crystal; space group; case; theory; remark; result
AlCl adsorbed on Ru(0001); -; lateral cell area: 1.02 nm²; rev-vdW-DF2; lies above a mixture of thinner and denser layers in rev-vdW-DF2; "work function of the adsorbate-covered surface at 2.9 per nm² 6.03 eV; layer-averaged Bader charge of the adsorbates at a surface density of 2.9 nm⁻² 0.99 e; work function of the adsorbate-covered surface at 3.9 per nm² 5.18 eV; layer-averaged Bader charge of the adsorbates at a surface density of 3.9 nm⁻² 0.97 e; work function of the adsorbate-covered surface at 5.9 per nm² 5.54 eV; layer-averaged Bader charge of the adsorbates at a surface density of 5.9 nm⁻² 0.99 e"
AlRu; Pm-3m, #221; unsupported (110) film with a thickness of 1.05 nm, made, thickness: 5 atomic layers, adsorbate: O (ordered, top side only), coverage: 7.9 atoms/nm²; DFT (r2SCAN); "this method missed its lab check on elements' work functions; magnetic here, unlike the bulk, perhaps spuriously"; work function Φ averaged over both faces 5.28 eV
Nb lattice-matched in-plane to an Ir(111) substrate; -; 1 ML coverage; r²SCAN+rVV10; -; "work function (WF) 5.24 eV; shortest interfacial bond length to substrate Ir 2.75 Å; q_Bader per atom (first layer) 0.42 e; magnitude of the Hirshfeld spin moment per top-layer atom 0.17 μ_B; top-layer d-band center, εd − EF 0.80 eV"
an adlayer of PF3 on Co/Si-terminated CoSi2(110); -; 1.21 nm² cell; rev-vdW-DF2; "at best metastable in rev-vdW-DF2; a forced packing, past saturation"; "work function of the adsorbate-covered surface at 6.6 per nm² 5.69 eV; layer-averaged Bader charge of the adsorbates at a surface density of 6.6 nm⁻² -0.21 e"